Simulation summary

1. a-SiO2 slab with 4.1 surface OH per nm², reaction O-H* + AlCl3 → O-AlCl2* + HCl, 1.45 nm² cell: r2SCAN+rVV10 (remark: one patch of a glass that a learned potential made; the slab has a lower form) H-Cl distance at the transition state (a bond that the reaction forms) 1.43 Å, Al-O distance at the transition state (a bond that the reaction forms) 1.78 Å, O-H distance at the transition state (a bond that the reaction breaks) 1.37 Å, Al-Cl distance at the transition state (a bond that the reaction breaks) 2.49 Å, lower bound on the transition state's imaginary frequency 102 cm-1, zero-point correction to the transition-state energy (relative to the separated reactants) -0.07 eV